CdCl2(0001) (R-3m)/CeO2(111) (Fm-3m) by r²SCAN+rVV10 with HSE06 band edges -> hole barrier from the film into the substrate -2.02 eV, electron barrier from the substrate into the film -0.638 eV
Al2O3(0001) (R-3c)/GaAs(111)A (F-43m), coincidence cell 2 by r²SCAN+rVV10 with HSE06 band edges -> hole barrier from the film into the substrate -4.23 eV, electron barrier from the substrate into the film 2.66 eV [experimental value: the interface of GaAs with Al2O3: valence band offset = 3.67 eV (GaAs's edge is the higher, film, HR-XPS core-level), conduction band offset = 2.09 eV (Al2O3's edge is the higher, (100) face, ALD film on S-passivated n-GaAs, XPS and energy loss)]